Simulation summary

We ran GGA-PBEsol on Ga2AlN3 (P3m1) (+1% biaxial strain in the (0001) plane) and found that its lattice constant a is 3.186 angstrom, its lattice parameter c is 7.693 angstrom, its mass per unit volume is 5.119 g/cm^3, its mean nearest-neighbour distance is 1.927 angstrom, its shortest bond length from N to its first coordination sphere is 1.891 angstrom and its distance from N to its farthest first-shell neighbor is 1.963 angstrom.

We ran GGA-PBEsol on Al2AsSb (#115) (at 4 GPa) and found that its lattice constant a is 4.111 angstrom, its lattice parameter c is 5.813 angstrom, its mass per unit volume is 4.238 g/cm^3, its mean nearest-neighbour distance is 2.485 angstrom, its shortest bond length from Al to its first coordination sphere is 2.451 angstrom and its distance from Al to its farthest first-shell neighbor is 2.587 angstrom.